First-principles data

vdW-DF-C09 predicts that AlTlLi2Se4 (space group I-4) ((001) biaxial strain, ε = -2%) has a total energy per atom referenced to zero strain of 2.063 meV/atom and a direction-averaged in-plane stress σip (positive for tension) of -0.689 GPa.
DFT (r2SCAN) predicts that post-perovskite MgGeO3 (under uniaxial strain of +0.75% in the [010] direction) has a total energy per atom referenced to zero strain of 0.529 meV/atom and an axial stress under uniaxial loading (tensile positive) of 2.485 GPa.
DFT (r2SCAN) gives ordered Sc0.25In0.25Al0.5N (space group P-4m2) ((100) biaxial strain, ε = -1.2%) a total energy per atom referenced to zero strain of 4.147 meV/atom and a direction-averaged in-plane stress σip (positive for tension) of -4.233 GPa.
r²SCAN+rVV10 gives h-BN (space group P63/mmc) (+1.2% biaxial strain in the (0001) plane) a total energy per atom referenced to zero strain of 8.419 meV/atom and a direction-averaged in-plane stress σip (positive for tension) of 12.88 GPa.
DFT (PBEsol) gives Sn4GeSi3 (space group R3m) (+4.5% shear strain between [1-100] and [0001]) a total energy per atom referenced to zero strain of 4.285 meV/atom and a τ_shear of 1.141 GPa.
DFT (PBEsol) gives Zn2MgO3 (space group P3m1) ((0001) biaxial strain, ε = +3%) a total energy per atom referenced to zero strain of 14.90 meV/atom and a direction-averaged in-plane stress σip (positive for tension) of 7.160 GPa.
DFT (r2SCAN) predicts that PbKCsF6 (space group P3m1) ((0001) biaxial strain, ε = -3%) has a total energy per atom referenced to zero strain of 5.079 meV/atom and a direction-averaged in-plane stress σip (positive for tension) of -1.540 GPa.
PET-OMAD-S (machine-learned potential) predicts that AuTa4 (space group I4/m) ((110) in-plane biaxial strain of +2%, no out-of-plane cell relaxation) has a total energy per atom referenced to zero strain of 16.91 meV/atom and a direction-averaged in-plane stress σip (positive for tension) of 7.412 GPa.
PET-OMAD-S (machine-learned potential) gives AlScBi2O6 (space group R3) ((0001) biaxial strain, ε = +0.75%) a total energy per atom referenced to zero strain of 1.283 meV/atom and a direction-averaged in-plane stress σip (positive for tension) of 2.269 GPa.
DFT (PBEsol) gives CaS3 (space group Aea2) ((001) biaxial strain, ε = -0.75%) a total energy per atom referenced to zero strain of 0.550 meV/atom and a direction-averaged in-plane stress σip (positive for tension) of -0.556 GPa.
MACE-MPA-0 (machine-learned potential) predicts that GaRhSr (space group P4/nmm) ((001) biaxial strain, ε = +1.5%) has a total energy per atom referenced to zero strain of 2.824 meV/atom and a direction-averaged in-plane stress σip (positive for tension) of 1.200 GPa.
modified Tersoff (force field) predicts that 2H-Si ((10-10) biaxial strain, ε = +3%) has a total energy per atom referenced to zero strain of 23.05 meV/atom and a direction-averaged in-plane stress σip (positive for tension) of 5.785 GPa.
r²SCAN+D3(BJ) predicts that orthorhombic Bi2S3 (+3.6% [010]/[100] shear strain) has a total energy per atom referenced to zero strain of 0.706 meV/atom and a τ_shear of 0.254 GPa.
SCAN predicts that t-ZrO2 (+3% [100]/[001] shear strain) has a total energy per atom referenced to zero strain of 1.021 meV/atom and a τ_shear of 0.985 GPa.
EAM (force field) gives Ag (space group Fm-3m) (+1.6% uniaxial strain along [111], other dimensions held) a total energy per atom referenced to zero strain of 2.341 meV/atom and an axial stress under uniaxial loading (tensile positive) of 2.678 GPa.
Tersoff (force field) gives ordered Ge0.75Si0.25 (space group Pmma) ((010) biaxial strain, ε = +3%) a total energy per atom referenced to zero strain of 21.12 meV/atom and a direction-averaged in-plane stress σip (positive for tension) of 4.886 GPa.